Calculated properties

Calculations on an In atom (bonded to 6 O at 2.13 to 2.24 Å) in amorphous indium gallium zinc oxide with an atomic ratio of In:Ga:Zn = 3:1:1 (defect-free quenched configuration #8) with LAK on r²SCAN geometries (remark: such values missed their lab check, which had only other elements; a learned potential made the glass) yield a ¹¹⁵In C_Q of 156 MHz.

With r²SCAN with semicore states, we obtain for an In atom (bonded to 6 O at 2.10 to 2.50 Å) in amorphous In-Zn oxide (In:Zn = 2:1) (defect-free, quenched sample 5) (remark: such values missed their lab check, which had only other elements; a learned potential made the glass) a ¹¹⁵In C_Q of -232 MHz.

Calculations on an In atom (bonded to 5 O; 3.00 Å from the defect) at an O vacancy (charge +2; the missing O was bonded to 1 In, 1 Ga and 1 Zn; nearest metals Zn at 2.3 Å, In at 2.4 Å, Ga at 2.6 Å, In at 3.0 Å and In at 3.2 Å) in amorphous indium gallium zinc oxide with an atomic ratio of In:Ga:Zn = 2:3:1 with r2SCAN meta-GGA (remark: such values missed their lab check, which had only other elements; a learned potential made the glass; includes a lasting rearrangement of the glass; the sign means little, as η is near 1) yield a ¹¹⁵In C_Q of 118 MHz and a quadrupolar asymmetry parameter ηQ of 0.95.

Calculations on an In atom (neighbours O at 2.09, 2.15, 2.16 and 2.25 Å; H at 1.83 Å; nearest metal Ga at 3.21 Å; 1.83 Å from the defect) at interstitial H (charge -1; as H on metal; nearest metals In at 1.8 Å, In at 3.0 Å, Ga at 3.1 Å, Ga at 3.2 Å and Ga at 3.2 Å) in amorphous indium gallium zinc oxide with an atomic ratio of In:Ga:Zn = 1:4:1 with HSE06 on r²SCAN geometries (remark: such values missed their lab check, which had only other elements; a learned potential made the glass; usually not the lowest form at this charge; includes a lasting rearrangement of the glass) yield a ¹¹⁵In C_Q of 147 MHz and a quadrupolar asymmetry parameter ηQ of 0.62.